Computed values

3C-SiC in F-43m, Li on C's site, charge +3, Li relaxed off the site, like an interstitial beside a vacancy | HSE06 (partly with r²SCAN force constants) + T-matrix (remark: not checked against measurements; the defect's scattering is probably a little low; a charged defect's resonance can depend on the cell's size; from a small supercell, whose images affect the defect strongly) | lowest resonant phonon-scattering frequency (sharp or broad, from the scattering phase shifts) 5.5 THz